- TaMo2S2Se4 (space group P3m1): r2SCAN+rVV10 cell volume per atom 20.2 Å³/atom
- orthorhombic FePSe (space group Pmn2_1): optB86b-vdW computed band gap 0.00 eV